Computed values

* MoW2S9 [Cmmm, #65]: GGA-PBEsol ρ 3.817 g/cc, mean NN distance 2.320 Å, a 9.033 Å, lattice parameter b 15.63 Å, c lattice constant 4.635 Å, average distance from the S site to its 2 nearest neighbors 2.324 Å
* TaVSe2 [R-3m]: GGA-PBEsol (remark: doubtful) ρ 10.02 g/cc, mean NN distance 2.588 Å, a 3.131 Å, c lattice constant 22.81 Å, average distance from the Se site to its 6 nearest neighbors 2.624 Å
* WMoO5 [C2/m], C2/m order with 86% unlike pairs: GGA-PBEsol ρ 6.492 g/cc, mean NN distance 1.890 Å, a 7.719 Å, lattice parameter b 7.566 Å, c lattice constant 6.604 Å, lattice angle β of the conventional cell 107.4 deg
* GeZrO4 [R-3m, #166]: GGA-PBEsol ρ 6.284 g/cc, mean NN distance 2.114 Å, a 3.430 Å, c lattice constant 17.73 Å, average distance from the Ge site to its 8 nearest neighbors 2.102 Å
* InGa2As3 [P6_3mc, #186]: GGA-PBEsol ρ 5.402 g/cc, mean NN distance 2.485 Å, a 4.090 Å, c lattice constant 20.33 Å, average distance from the As site to its 4 nearest neighbors 2.518 Å
* K2CuP [Cmcm, #63]: GGA-PBEsol ρ 2.821 g/cc, mean NN distance 2.762 Å, a 9.783 Å, lattice parameter b 7.351 Å, c lattice constant 5.656 Å, average distance from the K site to its 13 nearest neighbors 3.484 Å
* Cs3Cl2Br [P-6m2, #187]: GGA-PBE ρ 3.298 g/cc, mean NN distance 3.573 Å, a 4.919 Å, c lattice constant 13.20 Å, average distance from the Cs site to its 6 nearest neighbors 3.593 Å
* ScYAlN3 [I4mm, #107]: GGA-PBEsol ρ 4.820 g/cc, mean NN distance 2.061 Å, a 3.231 Å, c lattice constant 13.39 Å, average distance from the Y site to its 6 nearest neighbors 2.310 Å